Simulation summary

Ba₃Nb₄Pb₃S₁₆ (space group No. 12) was studied in GGA-PBEsol, where its average nearest-neighbor distance at the 4-coordinate Nb site equals 2.260 Å.